With HSE, we obtain for Lu2RuO5 (C2/m) a largest atomic moment of 0.86 μB and a magnetisation of 0.00 T.
Calculations on AgInO(AsO4) (Pnma) (no spin) with r2SCAN+rVV10 yield a calculated band gap of 0.0 eV.
Calculations on RuGdO₄ (Pca2₁) with r²SCAN yield a bulk modulus of 164 GPa.
With r2SCAN+rVV10, we obtain for Ga₃Br₅ (I4₁/acd) a magnetic moment of 0.0 μB per atom.
With r²SCAN, we obtain for Co₅Y₃Ca₂C₅ (Pmmm) a magnetic moment of 0.0 μB per atom.
Calculations on HfNiY₃N₅ (P1̄) with r²SCAN yield an energy above competing phases of 23 meV/atom, a cohesive energy of 6.33 eV/atom and a states at Fermi level of 0.08 per eV per atom.
Calculations on SnBaSb₂S₆ (Pmn2₁) with r²SCAN yield a magnetic moment of 0.0 μB per atom.
Calculations on Sr₂ZnO₆Se (P2₁/c) with r²SCAN yield a volume of 15 Å³ per atom.
With r²SCAN, we obtain for Mg2Zn2SiN4 (Cmcm) a formation energy of -0.7 eV per atom.
With r²SCAN, we obtain for MgAlPO₄F₂ (Pna2₁) a volume of 10 Å³ per atom.
Calculations on V₃TaAl₆O₁₆ (P1̄) with HSE yield a largest atomic moment of 1.53 μB, a magnetisation of 0.00 T and a lead of parallel spins over the best other order of -6 meV per magnetic atom.
With GGA-PBEsol, we obtain for Be₃FeH₄ (P4̄3m) a formation energy of 0.0 eV per atom.